Computed values

Crystal  Case  Functional  Remark  Result
gaseous GeMe2(NSi2H6)  name: (disilylamido)dimethylgermanium  ωB97M-V//ωB97X-D3(BJ)  not checked against measurements  adiabatic ionization energy 6.08 eV
bcc W(110) / Ti-terminated C49 TiSi2(010) junction  listed bottom to top, 9:5 surface-cell match, strain ≤ 1.8%, close-packed rows parallel  r2SCAN + Landauer transport  this method missed its lab check on sharp joins of pure metals; an idealized interface; may not be converged; a lower structure may exist  specific resistance 11.5 fΩ m²; mean electron reflection probability (incident from the lower W) 91.4 %; mean electron reflection probability (incident from the upper TiSi2) 68.4 %; Landauer conductance per area 0.06949 ×10¹⁵ S/m²
greenockite (cadmium(II) sulfide)  arsenic dopant on a cadmium site, atoms exchanged with reservoirs of the pure elements  HSE06 hybrid DFT  not checked against measurements  formation energy with Fermi level in mid gap 2.44 eV; most stable charge with Fermi level in mid gap 1 e; formation energy with Fermi level at valence band top (charge +3) 0.67 eV; formation energy with Fermi level at valence band top (charge +2) 0.99 eV; formation energy with Fermi level at valence band top (charge +1) 1.32 eV; formation energy with Fermi level at valence band top (charge 0) 3.25 eV
monoclinic (P21/c) Hf0.5Zr0.5O2 with Ti on 3.12% of the cation sites  stress-free, one quasi-random Zr16Hf15TiO64 cell  HSE06 on r2SCAN+rVV10 geometries  not checked against measurements  calculated band gap (counting any defect levels) 4.7 eV
Mn at the fcc Cu Σ9 (114)[1-10] symmetric tilt GB  solute coverage of one atom per 1.08 nm²  DFT (PBEsol)  only its sign in r2SCAN was checked against measurements  Rice-Wang change in the work of separation per solute atom (negative if embrittling) (solute at its most stable site on either fracture surface) 0.20 eV
the aqueous cleavage of the Si-H bond of Si(AsH2)(SiH3)(OH)-H (a cluster model of silicon with arsenic) by HF2⁻  3 further explicit waters, etchant at 1 mol/L, associative path  r2SCAN-D4/SMD//B3LYP-D4  this method missed its lab check  Gibbs energy barrier at 25 °C (largest rise from the reactants or any minimum reached first) 44.0 kJ/mol; log10 of the Eyring rate per bond in s⁻¹ (25 °C, 1 mol/L of etchant) 5.1
(0001)-oriented α-Al<sub>2</sub>O<sub>3</sub> with its surface hydroxylated to 15.3 bridging OH per nm²  N atom (in C12H30HfN3; bonded to 2 C and Hf; one of 3 alike) of the adsorbed product of the step O-H* + Hf(NEt2)4 → O-Hf(NEt2)3* + HNEt2, 0.73 nm⁻² coverage  r2SCAN ΔSCF on r2SCAN+rVV10 geometries  its lab check passed, but had no case like this; the product may have lower forms  core-level N 1s binding energy (from the vacuum level of the adsorbate-free surface, calibrated to one measured line) 401.09 eV
CH<sub>3</sub>C(CH<sub>3</sub>)NH(ads) → CH<sub>3</sub>C(CH<sub>3</sub>)N(ads) + H(ads) on ε-TaN(10-11) (N termination)  -  r2SCAN+rVV10//rev-vdW-DF2  not checked against measurements  reaction energy (each species adsorbed separately) -0.30 eV
the reaction CH2CHCH* → CHCHCH* + H* on N/Ti-terminated TiN(100)  -  harmonic transition-state theory on rev-vdW-DF2  this method missed its lab check on barriers  log10 of the forward rate constant in s⁻¹ (200 °C) -1.5; log10 of the forward rate constant in s⁻¹ (300 °C) 0.8; log10 of the forward rate constant in s⁻¹ (400 °C) 2.3; log10 of the backward rate constant in s⁻¹ (300 °C, per site at unit coverages) 9.2
the aqueous cleavage of the Si-C bond of SiF3-CH(SiH3)2 (a cluster model of SiC or SiCO) by F⁻  3 further explicit waters, etchant at 1 mol/L, associative path  PBE0-D3(BJ)/SMD//B3LYP-D4  this method missed its lab check  Gibbs energy barrier at 25 °C (largest rise from the reactants or any minimum reached first, even off the path) 110.4 kJ/mol; log10 of the Eyring rate per bond in s⁻¹ (25 °C, 1 mol/L of etchant) -6.5
second intermediate in the aqueous cleavage of the Si-O bond of Si(NHSiH3)2(OH)-OSiH3 (a cluster model of silicon oxynitride) by H3PO4  3 further explicit waters, etchant at 1 mol/L, associative path; at this point: adduct  B3LYP-D4/C-PCM  -  Si-O distance (bond to the leaving group) 1.638 Å
H/Si(110) (H-capped everywhere but the reacting site)  band of the Ge-H stretch of GeH bonded to two Ge and two Si (one mode per cell) at the reacting site after the step GeH3* → GeH* + H2(g) (at two bonded surface atoms (Ge-GeH3 and Ge-H)), cell area 1.3 nm²  r2SCAN+rVV10  not checked against measurements; this method's intensities are noisy on Si and Ge, and weak ones by twofold or more; the product may have lower forms  infrared intensity (per cell, field normal to the surface) 4.7 km/mol